Compound & Symmetry & System & Functional & Remark & Result \\
\hline
LiAgCl$_2$ & I$\bar{4}$2d & neutral $\mathrm{V_{Li}}$ center, pure-element reservoirs, 32-atom supercell & r²SCAN & - & E$_{form}$ 4.35 eV \\
Nb & - & film with its surfaces parallel to the (001) planes, ≈14 Å thick, Nb → Mo substitution at the outermost Nb sites & HSE12 & - & density of states within about 0.2 eV of the Fermi energy 0.529 states/eV per atom \\
Hf$_4$Bi$_2$AsP & P$\bar{3}$m1 & neutral $\mathrm{P_{i}}$ center, supercell size: 32 atoms & r²SCAN & - & density of states within about 0.4 eV of the Fermi energy 0.330 states/eV per atom \\
PtAg$_3$ & - & film with its surfaces parallel to the (11$\bar{2}$0) planes, ~8 Å slab cut parallel to {110} of the cubic parent structure, with Mg occupying the outermost Ag sites & HSE & - & theoretical bandgap energy 0.00 eV \\
Cu3Au-type Pt$_3$In & - & $\mathrm{Au_{Pt}}$ center, substituted fraction x = 1/24 & rMS-RPBEl & doubtful: it includes the strain energy of another functional's geometry & substitution energy 0.28 eV \\
(010)-oriented TiAu$_9$ surface & C2/m & film thickness 8.0 Å & HSEsol & - & theoretical bandgap energy 0.00 eV \\
MnAu2Zn & Fm-3m & (110) surface, 8.9 Å film & r²SCAN & - & E$_{vac}$ − E$_F$ 4.58 eV \\
TiAuAl$_2$ & P4/mmm & $\mathrm{Zr_{Ti}}$ center, doped with 12.5% zirconium & HSE & - & density of states within about 0.4 eV of the Fermi energy 0.357 states/eV per atom \\
(100)-oriented ScAlTa$_2$O$_8$ surface & Cmmm & film thickness 9.7 Å & r²SCAN & - & theoretical bandgap energy 0.43 eV \\
InGa$_4$Al$_3$P$_8$ & P$\bar{4}$2m & - & r²SCAN & - & lattice parameter a 5.519 Å; lattice parameter c 11.04 Å \\
(11$\bar{2}$0)-oriented In$_4$AlN$_3$P$_2$ surface & R3m & film thickness 3.7 Å & GGA-PBEsol & - & theoretical bandgap energy 1.51 eV \\
Au$_2$Sn$_3$ & P6$_3$/mmc & - & GGA-PBEsol & without LO-TO splitting & highest optical phonon frequency at Γ 138 cm^-1 \\